GdMn2Si2 (I4/mmm) by HSE03 -> electronic density of states near the Fermi level (within about 0.2 eV) 0.354 states/eV per atom, spin polarisation near the Fermi level -11.47 %, largest on-site spin moment 7.112 μ_B
InPd4Y5(101) slab (P4/mmm, tetragonal), d_slab = 6.9 Å by GGA-PBEsol -> workfunction 3.9 eV
Al4Ni2TaTi (Pmm2, orthorhombic) by LDA -> V/N 14 A^3/atom
PSe3Te4Y8 (R-3m, rhombohedral), neutral Va(Y) center (next to 3 Se and 3 Te), 32-atom supercell, referenced to the pure elements by optPBE-vdW (remark: doubtful: it includes the strain energy of another functional's geometry) -> energy of formation 0.8 eV
BSc6Se5 (C2/m, monoclinic), neutral Va(Se) center (site 1 of 3), 36-atom supercell, referenced to the pure elements by r²SCAN -> energy of formation 4.4 eV
wurtzite LiBr (P63mc), (10-10) surface, 14.3 Å film by HSE -> calculated VBM–CBM gap 6.0 eV; vs measured: bulk LiBr (rock salt, Fm-3m): band gap = 7.6 eV (mostly low-temperature values)
HfSi2 (C2/c, monoclinic), Pb(Si) center (next to 6 Hf and 2 Si), 1-in-20 replacement by OFR2 (remark: doubtful: it includes the strain energy of another functional's geometry) -> substitution energy 2.3 eV
Ag5In3 (P3m1, trigonal), Ni(Ag) center (site 3 of 5), 1-in-20 replacement by HSE -> substitution energy 1.2 eV